Q: What does transition-state theory on rev-vdW-DF2//r²SCAN+rVV10 give for the etch step (*O)SiF3 + HBr(g) → *OH + SiBrF3(g) (HBr breaking the last Si-O back bond; once the site has reacted with 2 HF) on amorphous SiO2 with a surface OH concentration of 4.1 × 10¹⁴ cm⁻² (Si site with initial Si-F bond lengths of 1.56, 1.57 and 1.57 Å and Si-O of 1.60 Å, cleavage of the 1.60 Å bond, 1.45 nm² surface cell) (remark: r2SCAN+rVV10 missed its lab check on barriers; a lower path may exist; one patch of a glass that a learned potential made; one site of one small amorphous model; the surface is metastable, as it has a lower form)?
A: The log10 of the rate of crossing the barrier in s⁻¹ (from the gas at 1 Torr, per free site, 25 °C) is -13.2, the log10 of the rate of crossing the barrier in s⁻¹ (from the gas at 1 Torr, per free site, 250 °C) is -6.7, the log10 of the rate of crossing the barrier in s⁻¹ (from the gas at 1 Torr, per free site, 600 °C) is -3.2, the log10 of the rate constant of crossing the barrier in s⁻¹ (from the adsorbed state, 25 °C) is -8.8, the log10 of the rate constant of crossing the barrier in s⁻¹ (from the adsorbed state, 250 °C) is 0.0 and the log10 of the rate constant of crossing the barrier in s⁻¹ (from the adsorbed state, 600 °C) is 4.6.

Q: What does transition-state theory on ωB97M-V//r²SCAN+rVV10 with a CCSD(T) cluster correction give for the etch step (*Si)2(*SiH)SiH + HBr(g) → (*Si)2SiHBr + *SiH2 (HBr breaking the Si-Si dimer bond) on (2×1)-reconstructed Si(100) carrying one H on every dimer atom (cell area 1.18 nm²) (remark: r2SCAN+rVV10 missed its lab check on barriers)?
A: The log10 of the rate of crossing the barrier in s⁻¹ (from the gas at 1 Torr, per free site, 25 °C) is -18.0, the log10 of the rate of crossing the barrier in s⁻¹ (from the gas at 1 Torr, per free site, 250 °C) is -9.0, the log10 of the rate of crossing the barrier in s⁻¹ (from the gas at 1 Torr, per free site, 600 °C) is -4.0, the log10 of the rate constant of crossing the barrier in s⁻¹ (from the adsorbed state, 25 °C) is -11.8 and the log10 of the rate constant of crossing the barrier in s⁻¹ (from the adsorbed state, 250 °C) is -1.9.